[PBEsol+DMFT] Co2N in Pnnm: theoretical band gap = 0.0 eV
[hybrid DFT (HSE06)] GaNi6Mg in P4/mmm: theoretical band gap = 0.0 eV
[sX-LDA] RhSbS in Pmn21, constrained to the RhAsS lattice: theoretical band gap = 0.5 eV
[hybrid DFT (HSE06)] ZnAg2Cl4 in Ama2: theoretical band gap = 3.3 eV
[PBEsol+DMFT] Co4SrBaP8 in P4/mmm, at 3 GPa: theoretical band gap = 0.0 eV
[DFT (r2SCAN)] CuPtCo4 in P-6: theoretical band gap = 0.0 eV
[DFT (PBEsol)] NaCsBr2 in P4/nmm, +1.5% (001) biaxial strain, out-of-plane dimension fixed: theoretical band gap = 3.9 eV
[hybrid DFT (HSE06)] Al8P5As3 in Amm2, constrained to the Al8P5Sb3 lattice: theoretical band gap = 2.2 eV